Computed values

crystal, space group, case, theory, remark, result
"cerium-doped HfO2, monoclinic P21/c polymorph, 12.5% cation-site doping", -, "in-plane lattice fixed to the polar phase's (111) plane at 0% biaxial strain, most stable orientation of this phase, one Hf28Ce4O64 special quasirandom structure", HSE06 on r2SCAN+rVV10 geometries, not checked against measurements; the monoclinic phase is strongly distorted, computed band gap (counting any defect levels) 3.98 eV
gas-phase negative ion formation via e⁻ + TaCl4(NiPr2) → TaCl3(NiPr2) + Cl⁻, -, -, r2SCAN-D4//ωB97X-D3(BJ), not checked against measurements, thermochemical threshold energy at 0 K 0.20 eV
thermal ALD of NiAl on Al-terminated NiAl(100) using Ni(Me-amd)2 followed by Al(CH3)3 and then H2, -, "doses: 10 Pa for 2 s then 100 Pa for 10 s then 100 Pa for 10 s, with 5 s purges, Me-amd: N,N'-dimethylacetamidinate", a mean-field microkinetic model on rev-vdW-DF2 (worse than guessing on published processes), "this model missed its lab check; growth from the precursor alone may be false; the precursor already loosens a ligand as it lands; the model has no sink for the precursor's carbon, so any that stays limits growth; by-products leave only because the model's crowding weakens their binding; unlimited, CVD-like growth from an endless supply of gas, off the film's composition, with solid C favoured", net Al growth per cycle (200 °C) 0.13 atoms/nm²; net Ni growth per cycle (200 °C) 0.39 atoms/nm²; net Al growth per cycle (300 °C) 8.4 atoms/nm²; net Ni growth per cycle (300 °C) 1400 atoms/nm²
"aqueous wet-etch step in which water, with help from H3PO4, breaks the Si-O bond of the low-k OSG model Si(CH3)(OH)2-OH", -, "plus 3 explicit H2O, etchant conc. 1 M, proceeding associatively", r2SCAN-D4/SMD//B3LYP-D4, this method missed its lab check, "Gibbs energy barrier at 25 °C (largest rise from the reactants or any minimum reached first) 73.7 kJ/mol; log10 of the Eyring rate per bond in s⁻¹ (25 °C, 1 mol/L of etchant) -0.1"
"thermal ALD of CuAl2 on Al-terminated θ-CuAl2(001) from [Cu(Me-amd)]2, then Al(CH3)3", -, "doses: 10 Pa for 2 s then 100 Pa for 10 s, with 5 s purges, Me-amd: N,N'-dimethylacetamidinate", a mean-field microkinetic model on RPBE//rev-vdW-DF2 (worse than guessing on published processes), "this model missed its lab check; growth from the precursor alone may be false; the precursor already loosens a ligand as it lands; the model has no sink for the precursor's carbon, so any that stays limits growth; saturation is unsure, as dense layers rebuild the surface; no growth of CuAl2, with solid C favoured; that may be false, as this functional puts deposition too far uphill; the co-reactant alone keeps depositing its own metal", net Al growth per cycle (300 °C) 0.0057 atoms/nm²; net Cu growth per cycle (300 °C) 0.011 atoms/nm²
amorphous In-Ga-Zn oxide (In:Ga:Zn = 1:2:1), -, "Zn atom (bonded to 4 O; 3.78 Å from the defect) at interstitial H (charge -1; as H on metal; nearest metals Ga at 1.6 Å, Ga at 1.8 Å, Ga at 2.8 Å, In at 3.0 Å and Ga at 3.2 Å)", LAK on r2SCAN geometries, such values missed their lab check; a learned potential made the glass; usually not the lowest form at this charge, quadrupole coupling C_Q of ⁶⁷Zn 25.4 MHz
monoclinic ZrO2, P21/c, "Ge on Zr's site next to Y on Zr's site, charge 0, spin 1/2, about C1 symmetry, nucleus: O with 3 Zr at 2.12 to 2.18 Å and 1 O at 2.20 Å, with the most spin", DFT-HSE06, "a lower, rearranged state exists", principal ¹⁷O hyperfine value (smallest in size) 20.8 MHz; principal ¹⁷O hyperfine value (middle in size) 21.0 MHz; principal ¹⁷O hyperfine value (largest in size) -235 MHz; core-polarization part of the isotropic ¹⁷O hyperfine coupling 73.3 MHz
InGaZnO4 (space group R3m) doped with 3.1×10²¹ cm⁻³ Sn on 25% of the Zn sites, -, "Ga and Zn ordered into separate layers, periodic C_1h impurity centers in the neutral charge state, lattice vectors from r2SCAN before doping, SOC off", TASK on r2SCAN geometries, "not checked against measurements; the host is distorted throughout the cell; another form is close in energy, and other methods may prefer it", shift on doping of the lowest level into which the valence band edge splits -0.390 eV; spectral weight of the lowest level into which the valence band edge splits 31 %; shift on doping of the second-lowest level into which the valence band edge splits -0.208 eV; spectral weight of the second-lowest level into which the valence band edge splits 25 %
diamond cubic elemental silicon, -, "oxygen-fluorine pair (O_i–F_i), net spin moment: 1 μB for charge 0, 0 μB for charge -1, metastable defect configuration for charge -1", HISS, one charge is never the lowest (negative U); one charge would lose its carrier to a band, mass-weighted displacement ΔQ between the charge states (0/-1) 1.58 amu^½ Å; largest displacement of an atom between the charge states (0/-1) 0.27 Å
"Si0.5Ge0.5(100) with Si–OH and Ge–H on every dimer, alternating sides along the dimer row", -, "O atom (in O3Ru; bonded to Ru) of reacted RuO4 (split into O2Ru (on Ge and Si), O (on Si) and O (on Ge and Si)), coverage = 0.82/nm2", HSE06 ΔSCF on r2SCAN+rVV10 geometries, "not checked against measurements; one random arrangement of the alloy; other products may be lower; less sure, as electrons probably drifted into a level that the hole pulls down", core-level O 1s binding-energy shift (relative to O bonded to Ru in gaseous RuO4) -4.66 eV
"gallium zinc oxide (amorphous, 1 Ga per 2 Zn)", -, "Zn atom (bonded to 4 O; 3.72 Å from the defect) at interstitial H (charge -1; as H on metal; nearest metals Zn at 1.6 Å, Zn at 1.6 Å, Ga at 3.0 Å, Zn at 3.5 Å and Zn at 3.6 Å)", LAK on r2SCAN geometries, such values missed their lab check; a learned potential made the glass; usually not the lowest form at this charge; includes a lasting rearrangement of the glass, quadrupole coupling C_Q of ⁶⁷Zn 16.4 MHz
β-ZrF4(100) with one added ZrF4 unit, -, "ligand transfer F* + Zn(C2H5)2 → C2H5* + ZnF(C2H5), which hands C2H5 to the added Zr atom (originally bonded to 6 F), 1.54 nm² cell", rev-vdW-DF2//r2SCAN+rVV10, not checked against measurements; the product has a lower form, reaction energy (from the separated reactants to the separated products) 1.50 eV; desorption energy of the gaseous product 1.87 eV
"indium gallium oxide (amorphous, 1 In per 5 Ga)", -, "Ga atom (bonded to 4 O; 2.67 Å from the defect) at an O vacancy holding one H (charge -1; as H on metal; the missing O was bonded to 1 In and 2 Ga; nearest metals Ga at 1.6 Å, Ga at 2.0 Å, In at 2.2 Å, Ga at 3.3 Å and Ga at 3.3 Å)", DFT-r2SCAN, "such values missed their lab check; a learned potential made the glass; metals trap two of the electrons, and in HSE06 such forms are almost never as stable as charge +1", quadrupole coupling C_Q of ⁷¹Ga -13.4 MHz; field-gradient asymmetry η 0.88
"C dangling bond (backed by three Si, a C adatom over a second-layer C) with added SH near the interface of SiO2 on the polar faces of 4H-SiC", -, "0.4 Å deep in amorphous SiO2 measured from interface 1, SiO2 on the (0001) Si face of 4H-SiC", DFT-HSE06, "one site in one model; the site was built around H, so may be tight; a lower structure may be missing; the passivant also bonds to other atoms; the defect moves or rebonds away from this site; not checked against measurements", binding energy (positive if bound) relative to a free SH radical (charge +1 before and after) 1.86 eV; binding energy (positive if bound) relative to a free SH radical (Fermi level at the VBM of 4H-SiC) 2.67 eV; binding energy (positive if bound) relative to a free SH radical (Fermi level at mid-gap of 4H-SiC) 1.86 eV
intermediate of the gas-phase ligand exchange Rh(EtCp)(CO)2 + AlH3 → RhH(CO)2 + AlH2(EtCp), -, "on the singlet surface, new bonds made with the old ones still present", PBE0-D3(BJ)//ωB97X-D3(BJ), not checked against measurements, enthalpy at 298 K relative to the separated reactants -63.5 kJ/mol
amorphous In-Ga-Zn oxide (In:Ga:Zn = 5:1:6), -, "O atom (bonded to 2 In and 2 Zn; to 1 In and 2 Zn without the defect; 2.57 Å from the defect) at interstitial H (charge -1; as H on metal; nearest metals Zn at 1.7 Å, In at 1.9 Å, Zn at 2.2 Å, Zn at 3.3 Å and In at 3.5 Å)", DFT-r2SCAN, such values missed their lab check; a learned potential made the glass; usually not the lowest form at this charge, quadrupole coupling C_Q of ¹⁷O 2.76 MHz; field-gradient asymmetry η 0.56
Ir (iridium), Fm-3m, "Pd_Ir at the 1/2⟨110⟩ edge dislocation, b = 1/2⟨110⟩, ξ ∥ ⟨112⟩, (111) glide plane, defect repeated periodically every 9.4 Å along the line", DFT-PBEsol, -, distance from Pd to its nearest atom (at the core) 2.64 Å; Löwdin charge of Pd (at the core) 0.20 e; distance of its best site from the core's centre 3.5 Å; excess Voronoi volume of its best site in the clean core 8.3 %
"aqueous redox couple [WOF3(OH)(H2O)]⁻/[WF3(OH)2(H2O)]⁻, written as [WOF3(OH)(H2O)]⁻ + H⁺ + e⁻ ⇌ [WF3(OH)2(H2O)]⁻", -, -, LC-ωPBE-D3(BJ)/SMD//B3LYP-D4 with no outer waters, the same calculation in ωB97M-V/SMD missed its lab check; the method's mean absolute error on like measurements is 0.44 V; a species may have a lower form, standard reduction potential vs SHE -0.91 V
β-Si3N4(0001) with 6.0 NH2 and 6.0 NH per nm², -, "C atom (in a molecule with no bond to the surface; bonded to 2 H, N and C; one of 4 alike) of intact adsorbed Zr(NEtMe)4, coverage 0.67 per nm²", HSE06 ΔSCF on r2SCAN+rVV10 geometries, "its lab check passed, but had no case like this", "core-level C 1s binding energy (from the vacuum level of the adsorbate-free surface, calibrated to one measured line) 290.23 eV"
α-quartz SiO2, P3221, "interstitial K, charge 0, spin 1/2, about C1 symmetry, nucleus: O with 2 Si at 1.59 to 1.72 Å and 1 K at 2.46 Å, 1.72 Å from the atom with the most spin", DD-PBE0 on HSE06 geometries, this charge is never the stable one, isotropic ¹⁷O hyperfine coupling a -23.2 MHz; axial ¹⁷O hyperfine coupling b (A∥ = a + 2b) -2.60 MHz; quadrupole coupling eQVzz/h of ¹⁷O -5.97 MHz; net spin on the atom (in its Voronoi cell) 0.020 electrons
rutile tin(IV) oxide, -, "sulfur replacing oxygen (SO), charge +1, spin 1/2, about C2v symmetry, nucleus: Sn with 6 O at 2.03 to 2.07 Å, 4.84 Å from the atom with the most spin", DFT-HSE06, this charge is never the stable one; the isotropic part lacks core polarization, principal ¹¹⁹Sn hyperfine value (smallest in size) 10.6 MHz; principal ¹¹⁹Sn hyperfine value (middle in size) 10.6 MHz; principal ¹¹⁹Sn hyperfine value (largest in size) 11.5 MHz
reaction Ru(C6H6)(chd)* → Ru(cyclo[CCHCHCHCHCH])(chd)* + H* on Al-terminated RuAl(100) precovered with 14.9 Al per nm², -, "1.61 nm² cell, chd: 1,3-cyclohexadiene", harmonic transition-state theory on r2SCAN+rVV10//rev-vdW-DF2, "the same calculation in rev-vdW-DF2 missed its lab check on clean surfaces' barriers; the layer is metastable; may be too fast, as any rise to the separated fragments isn't counted", log10 of the forward rate constant in s⁻¹ (200 °C) 2.4; log10 of the forward rate constant in s⁻¹ (300 °C) 4.1; log10 of the forward rate constant in s⁻¹ (400 °C) 5.3; log10 of the reaction probability per collision from the gas (300 °C) -6.3
1 Ge_Mg + 1 V_Mg in 16-formula-unit rock-salt MgO, -, "lowest-energy config. found, stress = 0, SG I4/mmm, pseudocubic a ≤ b ≤ c", r2SCAN+rVV10, not checked against measurements, lattice constant a 4.180 Å; lattice constant b 4.180 Å; lattice constant c 4.188 Å; volume per formula unit 18.29 Å³
ordered Ga0.5Al0.5Sb, P-4m2, "niobium replacing aluminum (NbAl), ordered alloy", r2SCAN+rVV10 with HSE06 band edges, "spin-orbit coupling matters here, and is left out; less sure for a partly filled d or f shell; a charge may not be stable", transition level above valence band (+1/0) 0.10 eV; transition level below conduction band (+1/0) 0.99 eV